* MgTi2O4 [R3m], S substituting for O (site 4 of 4), 1 in 16: r2SCAN substitution energy E_sub 4.07 eV
* Zn2Sr2P3 [P-1, no. 2], As replacing P (4-fold site), 1 in every 12 substituted: MACE-MPA-0+D3(BJ) (machine-learned potential) substitution energy E_sub 0.13 eV